With DFT-PBEsol, we obtain for a (001)-oriented rock-salt ZnO surface [Fm-3m] (10.7 Å thick film) a VBM depth below vacuum of 5.16 eV. In experiments on ZnO (P63mc), the ionisation energy is 8 eV (approximate).
With DFT-PBEsol, we obtain for a (100)-oriented orthorhombic NbTaCN surface [Imm2] (6.0 Å thick film) a D(E) averaged from about 0.2 eV below to about 0.2 eV above EF of 0.612 states/eV per atom.